Calculated properties

* the reaction 1/2 [RhCl(PF3)2]2(g) → Rh(s) + 2 PF3(g) + 1/2 Cl2(g): optB88-vdW//rev-vdW-DF2 (remark: this method missed its lab check, putting depositions too far uphill) free energy change of the reaction at 300 °C, 1 bar of each gas -0.02 eV
* reaction of Ru(PF3)5 gas with 15 CH3CH(CH3)OH gas to form solid ruthenium, 15 CH3C(CH3)O(g), 5 PH3(g) and 15 HF(g): rev-vdW-DF2 (remark: this method missed its lab check, putting depositions too far uphill) free energy change of the reaction at 300 °C, 1 bar of each gas -0.39 eV